crystal & space group & system & theory & remark & result \\
\hline
monoclinic HfO2 & P21/c & Nb on Hf's site next to Si on Hf's site, charge 0, spin 1/2, about C1 symmetry, nucleus: Hf with 7 O at 2.09 to 2.25 Å, 3.44 Å from the atom with the most spin & PBEsol on HSE06 geometries & hardly checked against measurements for such a metal; the isotropic part lacks core polarization & A_iso(¹⁷⁷Hf) 3.04 MHz; ¹⁷⁷Hf anisotropic hyperfine parameter b (A∥ = a + 2b) -0.39 MHz \\
monoclinic gallium(III) oxide & - & substitutional Sn on the Ga site paired with substitutional Li on the Ga site, charge 0, spin 1/2, on the Ga site with 6 O at a mean 2.00 Å and the Ga site with 6 O at a mean 2.00 Å, about C1 symmetry, nucleus: Ga with 4 O at 1.81 to 1.90 Å, 1.9 Å from the atom with the most spin & r2SCAN on HSE06 geometries & - & nuclear quadrupole coupling constant (NQCC) of gallium-69 20.7 MHz; atomic spin population (Voronoi partitioning) -0.006 electrons \\
bare (111) surface of cubic bixbyite In2O3 & - & surface In atom (bonded to 5 O, and to F of the adsorbate; 1.2 Å below the adsorbate-free surface's top heavy atom; one of 4 alike) beside reacted ClF3 (split into ClF2 (on In and O) and F (on In)), θ = 0.56 nm⁻² & HSE06 ΔSCF on r2SCAN+rVV10 geometries & its lab check passed, but had no case like this; other products may be lower & In 3d5/2 binding energy shift relative to the substrate peak 0.11 eV \\
HCOOH* → COOH* + H* on Mo(110) precovered with 1.7 (CH3)3CN/nm² & - & A = 1.75 nm² & r2SCAN+rVV10//rev-vdW-DF2 & the same calculation in rev-vdW-DF2 missed its lab check on clean surfaces' barriers; the clean surface's cell may differ in width & change in apparent activation energy relative to the clean surface, both measured from the gas phase -0.11 eV \\
the reaction Cu(hfac)(cod)* → Cu(CF3C(O)CC(CF3)O)(cod)* + H* on Al/Cu-terminated θ-CuAl2(101) & - & cod: 1,5-cyclooctadiene, hfac: hexafluoroacetylacetonate & harmonic transition-state theory on RPBE//rev-vdW-DF2 & the surface itself rearranges; the barrier may be too low, as DFT didn't follow the whole path; a much lower path may exist; it probably has a faster way to split & 200 °C forward rate constant, log10(k/s⁻¹) -3.6; 300 °C forward rate constant, log10(k/s⁻¹) -0.5; 400 °C forward rate constant, log10(k/s⁻¹) 1.7; log10 of the backward rate constant in site⁻¹ s⁻¹ at 300 °C and unit coverages 4.6; reactive sticking coefficient at 300 °C (log10) -17.6 \\
amorphous In-Ga oxide (In:Ga = 2:1) & - & O atom (neighbours Ga at 2.03 Å (which has 5 O), Ga at 2.04 Å (5 O), In at 2.18 Å (5 O), In at 2.37 Å (6 O); 2.42 Å from the defect) at interstitial H (charge -1; as H on metal; nearest metals Ga at 1.7 Å, In at 2.2 Å, In at 2.8 Å, Ga at 2.9 Å and Ga at 3.1 Å) & LAK on r2SCAN geometries & such values missed their lab check; a learned potential made the glass; the structure isn't a minimum in HSE06; usually not the lowest form at this charge & ¹⁷O quadrupolar coupling constant C_Q -2.37 MHz; EFG asymmetry parameter η 0.55 \\
the reaction CH3N(C)CHCH(O)N(CH2)CH3* → CH3N(C)CHCH(O)N(CH)CH3* + H* on Co(0001) & - & - & harmonic transition-state theory on r2SCAN+rVV10//rev-vdW-DF2 & the same calculation in rev-vdW-DF2 missed its lab check on barriers; its magnetic state may differ from rev-vdW-DF2's & 200 °C forward rate constant, log10(k/s⁻¹) 6.2; 300 °C forward rate constant, log10(k/s⁻¹) 7.5; 400 °C forward rate constant, log10(k/s⁻¹) 8.4; log10 of the backward rate constant in site⁻¹ s⁻¹ at 300 °C and unit coverages 5.2 \\
diffusion of the interstitial B in bulk C54 TiSi2 & - & - & RPBE & the same calculation in r2SCAN missed its lab check & migration energy barrier 1.60 eV \\